Simulation summary

r²SCAN gives the C-S pair (interstitial C and S on Ru's site) in Ru (P63/mmc) (96-site supercell, 3.68 Å apart, sharing no host neighbours, C beside 6 Ru) a displacement of S from the ideal lattice site of 0.51 Å.